* monoclinic Cl4 F2 Os1 Rb2 (C2/m, #12), neutral point defect V_Cl, simulation box of 36 atoms: TPSSh calculated energy separation between the highest filled and lowest empty states 0.784 eV, total spin magnetic moment of the cell 9 Bohr magnetons, maximum site-projected spin moment 2.286 Bohr magnetons
* In2Ga2AsSb3 (Amm2), neutral As vacancy, 32-atom cell: r²SCAN-L calculated energy separation between the highest filled and lowest empty states 0.000 eV
* monoclinic Ga2 In1 O6 Sc1 (Cm, #8), neutral point defect V_Ga (4-fold site), simulation box of 30 atoms: GGA-PBEsol calculated energy separation between the highest filled and lowest empty states 0.100 eV
* orthorhombic Al3 Ga2 P8 Sc3 (Cmm2, #35), neutral point defect V_Sc (site 2 of 2), simulation box of 32 atoms: LDA (remark: doubtful: the cell, or its vacuum, may be too small for this result) calculated energy separation between the highest filled and lowest empty states 0.000 eV
* orthorhombic Cd1 Mg6 O8 Zn1 (Cmmm, #65), point defect Cu_Mg (site 2 of 2), substituted fraction x = 1/12: M06-SX calculated energy separation between the highest filled and lowest empty states 3.758 eV, total spin magnetic moment of the cell 1 Bohr magnetons, maximum site-projected spin moment 0.775 Bohr magnetons
* triclinic Si3 Sn1 (P1, #1), neutral point defect V_Sn (site 1 of 2), simulation box of 32 atoms: HSE calculated energy separation between the highest filled and lowest empty states 0.000 eV
* monoclinic Cu1 Hg1 In1 Te3 (Cm, #8), neutral point defect Cu_i, simulation box of 36 atoms: rev-vdW-DF2 calculated energy separation between the highest filled and lowest empty states 0.000 eV
* monoclinic Nb2 O7 Sn2 (C2/m, #12), point defect Ga_Sn, x_Ga = 25%: GGA-PBEsol calculated energy separation between the highest filled and lowest empty states 0.000 eV
* monoclinic Ge1 Si13 (C2, #5), neutral point defect V_Si (site 5 of 7), simulation box of 56 atoms: HSE calculated energy separation between the highest filled and lowest empty states 0.000 eV
* monoclinic Ca2 Mn1 O6 Sb1 (C2/m, #12): GGA-PBEsol (remark: not the ground state) calculated energy separation between the highest filled and lowest empty states 0.230 eV
* tetragonal Cd1 Cu2 Ge1 Te4 (I-42m, #121), point defect As_Te, substituted fraction x = 1/16: optB86b-vdW calculated energy separation between the highest filled and lowest empty states 0.000 eV
* LaAsS (Pnma): LDA calculated energy separation between the highest filled and lowest empty states 0.053 eV
* orthorhombic Hg4 S2 Se1 Te1 (Pmm2, #25), point defect As_Se, substituted fraction x = 1/4: HSE calculated energy separation between the highest filled and lowest empty states 0.000 eV
* Cu2HgSnTe4 (I-42m), Fe substituting for Cu, 1 in 8: BLYP (remark: doubtful: the moment doesn't fit the electron count, so bands are partly filled on this k-mesh) calculated energy separation between the highest filled and lowest empty states 0.000 eV
* trigonal Ga1 In3 S2 Se2 (P3m1, #156), point defect Zn_In (site 4 of 6), substituted fraction x = 1/18: LDA calculated energy separation between the highest filled and lowest empty states 0.000 eV
* cubic Mg6 Ni1 O8 (Fm-3m, #225): DD-RSH-CAM calculated energy separation between the highest filled and lowest empty states 5.157 eV